ordered Na0.75Li1.25FeO3 (space group C2, monoclinic) was studied in r2SCAN+U (remark: the magnetic order is undecided), where its largest atom-resolved magnetic moment equals 3.95 μB, its saturation magnetization equals 0.21 T and its E(lowest non-FM order) − E(FM) equals -5 meV per magnetic atom. Within DFT-r2SCAN, La2Bi (space group I4/mmm, tetragonal) is found to have a largest atom-resolved magnetic moment of 0.28 μB, a saturation magnetization of 0.11 T and an absolute value of the spin polarization at E_F of 14 %. Within DFT-r2SCAN, LiGdCd2 (space group P4/mmm, tetragonal) is found to have a largest atom-resolved magnetic moment of 7.35 μB, a saturation magnetization of 0.00 T, an absolute value of the spin polarization at E_F of 0.0 % and an E(lowest non-FM order) − E(FM) of -23 meV per magnetic atom. BaTiVF7 (space group Cc) was studied in DFT-r2SCAN, where its largest atom-resolved magnetic moment equals 2.13 μB, its saturation magnetization equals 0.00 T and its E(lowest non-FM order) − E(FM) equals -6.4 meV per magnetic atom. Na2CoO3 (space group C2/m) was studied in r2SCAN+U, where its largest atom-resolved magnetic moment equals 1.00 μB, its saturation magnetization equals 0.00 T and its E(lowest non-FM order) − E(FM) equals -16.3 meV per magnetic atom. Mn2FeGaN (space group C2/m, monoclinic) was studied in DFT-r2SCAN, where its largest atom-resolved magnetic moment equals 2.93 μB, its saturation magnetization equals 0.00 T, its absolute value of the spin polarization at E_F equals 0.0 % and its E(lowest non-FM order) − E(FM) equals -111 meV per magnetic atom. MnTe6O13 (space group R-3, rhombohedral) was studied in r2SCAN+U, where its largest atom-resolved magnetic moment equals 4.22 μB, its saturation magnetization equals 0.00 T and its E(lowest non-FM order) − E(FM) equals -4 meV per magnetic atom. Within r2SCAN+rVV10, Li2CrSe2 (space group I-42d, tetragonal) is found to have a largest atom-resolved magnetic moment of 3.45 μB, a saturation magnetization of 0.44 T, an absolute value of the spin polarization at E_F of 100 % and an E(lowest non-FM order) − E(FM) of 28 meV per magnetic atom.